[PBEsol] FeB-type TiSi [Pnma], +0.5% biaxial strain in the (001) plane: EPC constant λ = 0.115, electron mean free path at 300 K = 15.64 nm
[r2SCAN] hexagonal VMo₃N₄ [P6̄m2], +2.4% shear, axes [0001] and [11̄00]: EPC constant λ = 0.964, electron mean free path at 300 K = 3.352 nm
[PBEsol] cubic HfIr₂Zn [Fm3̄m]: EPC constant λ = 0.048, electron mean free path at 300 K = 68.56 nm
[PBEsol] tetragonal Hf₂Ge [I4/mcm] (remark: doubtful: two programs disagree under PBEsol): EPC constant λ = 0.258
[r2SCAN] WMo2 [Cmcm]: EPC constant λ = 0.352, electron mean free path at 300 K = 14.39 nm
[PBEsol] rutile RuO₂, [100] axis strained by +1.5%, remaining dimensions unchanged: EPC constant λ = 1.083, electron mean free path at 300 K = 4.245 nm
[r2SCAN] orthorhombic Ta₂Ru₃Al [Cmmm]: EPC constant λ = 0.949, electron mean free path at 300 K = 2.312 nm
[r2SCAN] orthorhombic Mo₂NiB₂ [Immm]: EPC constant λ = 0.247, electron mean free path at 300 K = 7.841 nm
[PBEsol] orthorhombic ordered Ba₀.₇₅Sr₀.₂₅ [Pmm2] (remark: doubtful): EPC constant λ = 0.341, electron mean free path at 300 K = 3.464 nm
[r2SCAN] CoGa2 [P4/mmm], +2% biaxial strain in the (110) plane, other dimensions held: EPC constant λ = 0.386, electron mean free path at 300 K = 10.68 nm
[PBEsol] YAg4Al [F-43m], on the lattice of YAg4In (remark: doubtful): EPC constant λ = 0.187, electron mean free path at 300 K = 32.56 nm
[r2SCAN] cubic ScNi [Pm3̄m]: EPC constant λ = 0.271, electron mean free path at 300 K = 8.897 nm
[r2SCAN] cubic ZrZn [Pm3̄m] (remark: doubtful): EPC constant λ = 0.081, electron mean free path at 300 K = 20.64 nm
[r2SCAN] TaV2Ru [F-43m]: EPC constant λ = 0.263, electron mean free path at 300 K = 10.51 nm
[r2SCAN] monoclinic Ta₂NbCN₂ [Pm]: EPC constant λ = 0.357, electron mean free path at 300 K = 8.255 nm
[PBEsol] cubic ScCuIn [F4̄3m], same cell size and shape as ScZnIn: EPC constant λ = 0.602, electron mean free path at 300 K = 3.042 nm
[r2SCAN] cubic RbSrMg₄ [F4̄3m]: EPC constant λ = 0.449, electron mean free path at 300 K = 6.532 nm
[r2SCAN] orthorhombic ordered Hf₀.₅Zr₁.₅Ga [Fmm2]: EPC constant λ = 0.527, electron mean free path at 300 K = 3.432 nm
[r2SCAN] CuAg [Fd-3m]: EPC constant λ = 0.219, electron mean free path at 300 K = 26.80 nm
[r2SCAN] ZrZnGa [F-43m], on the lattice of ZrCuGa: EPC constant λ = 1.081, electron mean free path at 300 K = 2.094 nm
[PBEsol] La2ScZrP4 [P2/m], on the lattice of Y2ScZrP4: EPC constant λ = 0.207, electron mean free path at 300 K = 13.89 nm
[r2SCAN] orthorhombic Mo₃Cu [Cmmm]: EPC constant λ = 0.473, electron mean free path at 300 K = 8.539 nm
[r2SCAN] orthorhombic TaTiCN [Pmn2₁]: EPC constant λ = 0.393, electron mean free path at 300 K = 6.574 nm
[r2SCAN] trigonal In₃NAsSb [P3m1], ε_[11̄00] = +0.5%, uniaxial (remark: doubtful): EPC constant λ = 0.332, electron mean free path at 300 K = 6.981 nm